When a vacancy of B in h-BN [P63/mmc] (net spin 1 μB at charge -2 and 0 μB at charge -3, in a metastable form at charge -2) is calculated with HSE06 (remark: an unsure charge correction; such values missed their lab check), the ΔE_rel at q = -2, initial geometry q = -3 is 1.33 eV and the ΔE_rel at q = -3, initial geometry q = -2 is 0.64 eV.